First-principles data

| formula | system | theory | change in outward electric dipole moment per cell on forming the activated complex from the unreacted surface [e Å] | Hirshfeld (stockholder) charge of the reacting H atom in the transition structure [e] | Hirshfeld (stockholder) charge of the reacting Si atom in the transition structure [e] | Hirshfeld (stockholder) charge of the reacting Cl atom in the transition structure [e] | outward dipole moment change Δμ per cell after the reaction step, relative to the surface before it, excluding any gas-phase product [e Å] |
|---|---|---|---|---|---|---|---|
| Si(100)-2×1 surface with one NH₂ and one H per dimer and all NH₂ groups aligned on one side of the row | reaction N-H* + Si2Cl6 → N-Si(SiCl3)Cl2* + HCl (first ligand exchange; SiCl3 = trichlorosilyl), slab area 1.18 nm² per cell | r²SCAN+rVV10 | -0.59 | 0.08 | 0.27 | -0.14 | -0.27 |